Simulation summary

YHfNi in P4/nmm, No. 129
functional: r²SCAN
electronic DOS in a window of about ±0.4 eV centered on the Fermi energy: 0.872 states/eV per atom

Ti2CrIr in Fm-3m
functional: r²SCAN
electronic DOS in a window of about ±0.4 eV centered on the Fermi energy: 0.639 states/eV per atom
spin polarisation in the vicinity of the Fermi level: -74.16 %
largest atomic spin magnetic moment: 1.750 μ_B

Y3Ag8(100) surface in C2/m, No. 12, t_film = 9.1 Å
functional: HISS
electronic DOS in a window of about ±0.2 eV centered on the Fermi energy: 0.458 states/eV per atom

YTi2Rh2(100) surface in I4/mmm, No. 139, t_film = 8.4 Å
functional: r²SCAN
average nearest-neighbor distance ⟨dNN⟩: 2.520 Å
film thickness t from the outermost nuclear positions: 6.334 Å
shortest interatomic distance: 2.343 Å

Si8Ge3C3Sn2 in Pm, No. 6
functional: SCAN+rVV10
remark: doubtful: it includes the strain energy of another functional's geometry
enthalpy of formation: 0.4 eV per atom

TaTi2Ni3Al18 in C2, No. 5
functional: TM
remark: doubtful: it includes the strain energy of another functional's geometry
formation energy referenced to the C2 phases of TiNiAl6 and TaNiAl6: 0.616 meV/atom

VMoN in P4/nmm, No. 129
functional: HSE06
calculated bandgap: 0.0 eV

LaAgSeTe in R-3m, No. 166
functional: PBEsol
calculated bandgap: 1.2 eV

Nb3In(110) surface in P4/mmm, No. 123, t_film = 9.6 Å
functional: HSE06
remark: doubtful: it includes the strain energy of another functional's geometry
γ_surf: 2.0 J m⁻²

Ta5Cu(110) surface in C2/m, No. 12, t_film = 6.4 Å
functional: PBEsol
γ_surf: 2.9 J m⁻²

InGa3Al2P6 in C2, (100) surface, 5.9 Å film
functional: N12-SX
calculated minimum direct energy gap: 1.179 eV

Li2MgIn in Fm-3m, No. 225
functional: HSE06
electronic DOS in a window of about ±0.4 eV centered on the Fermi energy: 0.254 states/eV per atom